When Ca4O4Br3Cl (Cm) is calculated with r2SCAN+D4 (remark: doubtful: it includes the strain energy of another functional's geometry), the formation energy referenced to the C2/m phases of CaOCl and CaOBr is 0.463 meV atom⁻¹.